Compound  System  Theory  Resistivity times mean free path, ρλ (in the basal plane) [10⁻¹⁶ Ω m²]  Resistivity times mean free path, ρλ (along c) [10⁻¹⁶ Ω m²]  Energy relative to the unstrained cell [meV/atom]  Mean in-plane stress, positive in tension [GPa]
Ir  biaxial ε∥ = -0.8%, (111) plane  DFT (LDA)  3.708  3.617  4.545  -6.928